With r2SCAN+rVV10, we obtain for Mg2HgCdS4 (I-42m) an ionisation energy of a hydrogen-like donor of 40.1 meV, a donor Bohr radius of 19.7 angstrom and an ε_static (point-charge screening) of 9.2. With r2SCAN, we obtain for SrCdO₂ (Pnma, No. 62) an ionisation energy of a hydrogen-like donor of 22.7 meV, a donor Bohr radius of 21.2 angstrom and an ε_static (point-charge screening) of 14.8. Calculations on Mg₄CdSe₅ (R3m, No. 160) with r2SCAN+rVV10 yield an ionisation energy of a hydrogen-like donor of 59.5 meV, a donor Bohr radius of 17.0 angstrom and an ε_static (point-charge screening) of 7.1. With r2SCAN, we obtain for Zn₃Al₂S₆ (R3, No. 146) an ionisation energy of a hydrogen-like donor of 59.3 meV, a donor Bohr radius of 15.3 angstrom and an ε_static (point-charge screening) of 7.9.